Simulation summary

Q: What does r²SCAN+rVV10 with HSE06 band edges give for Zn in an interstitial position (Zn(i)) in 2H-Se2W (at the chemical-potential limit giving the lowest formation energy, Δμ(Zn) = -0.74 eV (elemental reference)) (remark: a lower state may be missing; not checked against measurements)?
A: The formation energy with Fermi level at valence band top (charge +2) is 1.57 eV, the formation energy with Fermi level at valence band top (charge +1) is 2.04 eV, the formation energy with Fermi level at valence band top (charge 0) is 2.84 eV and the formation energy with Fermi level in mid gap is 2.79 eV.